TeV7 (Fd-3m, no. 227) | r²SCAN | volume per atom 14.0 A^3/atom
B2Mn (P6/mmm, no. 191) | GGA-PBEsol | mass per unit volume 5.72 g cm⁻³ | energy above the convex hull of competing phases 93 meV/atom | DOS at E_F 0.17 per eV per atom [observed: density = 5.3 g/cm³ (hexagonal, 298 K)]
Bi6Cl5CuS19Zr6 (Pmn2_1, no. 31) | r²SCAN+rVV10 | incompressibility 26 GPa
O9Ta2Zn4 (P-3c1, no. 165) | HSE | calculated direct band gap 4.88 eV | calculated band gap including spin-orbit coupling 4.77 eV
AsTe3 (P1, no. 1) | r²SCAN+rVV10 | ΔE_f 0.04 eV per atom
MnFeAs (P-62m) | r²SCAN | net magnetic moment μ 0.00 μB per atom
Rb2Sc9Te12 (P-31m) | r²SCAN | ΔE_f -1.42 eV per atom
KSr2Ni2Ir4Ge2Si2As2 (I4/mmm) | r²SCAN | incompressibility 72 GPa
LaNiO3 (R-3c, no. 167), neutral O vacancy (V_O) | r²SCAN | change in total cell magnetization due to one vacancy 2 μ_B
CuMgO2 (Cmme, no. 67), (201) facet | r²SCAN+U+rVV10 | γ_surf 1.16 J/m²
LaRu2Si2 (I4/mmm, no. 139) | r²SCAN, from the Fermi surface | mean plasma energy ħω_p 4.20 eV
Ag2BaSiTe4 (I-42m, no. 121), face: (0 0 1) | r²SCAN+rVV10 | average surface energy of the equilibrium crystal shape 0.39 J/m² | area fraction of the dominant facet family in the Wulff shape 37 % | flatness of the Wulff construction 1 | elongation of the equilibrium crystal shape 1.08 | ECS sphericity 0.91 | formation energy of a 5-nanometer particle -0.509 eV per atom
TiTaVCo3Sn2Bi (Cm), (010) surface, no spin | r²SCAN | ionization energy 4.47 eV
GeMn2O12Si4 (P1, no. 1) | r²SCAN+U+rVV10 | ΔE_f -2.63 eV per atom
K2ZnHfSeS3 (Cm) | r²SCAN | incompressibility 44 GPa
cubic CdO2 (Pa-3, no. 205) | derived from HSE06, and from the study of doping limits (r²SCAN, against HSE06's band edges) | energy difference between the n-type and p-type doping limits 2.61 eV
Ni24O30VZn5 (C2/m, no. 12) | r²SCAN+U | maximum on-site magnetic moment 2.24 μ_B | saturation magnetic polarisation J_s 0.06 T | energy of the lowest non-ferromagnetic order relative to the ferromagnetic state -74 meV per magnetic atom
PtIn (C2/m) | r²SCAN | G 49 GPa | elastic modulus 131 GPa
HgS2Sr (R-3m, no. 166) | r²SCAN | net magnetic moment μ 0.00 μB per atom
EuPt2Si2 (I4/mmm), (100) surface | r²SCAN | E_vac − E_F 3.90 eV
BCuS2 (Pca2_1, no. 29) | r²SCAN | G 70 GPa | elastic modulus 176 GPa
Ge2SiTa5 (I4/mcm, no. 140) | r²SCAN | incompressibility 216 GPa
N3SmZr2 (P-3m1, no. 164) | r²SCAN | volume per atom 13.2 A^3/atom
F2O2PTl (Cmcm, no. 63) | r²SCAN+rVV10 | volume per atom 16.2 A^3/atom